DFT results

LDA gives Sc2O2S (Immm) an electron effective mass of 0.62 m_e.

MACE-MPA-0 (machine-learned potential) gives triclinic CuAgIn₂Se₂Te₂ (P1, no. 1) (+0.75% shear strain between [010] and [100]) a lowest optical phonon at the zone centre (negative if imaginary) of 39.92 cm⁻¹.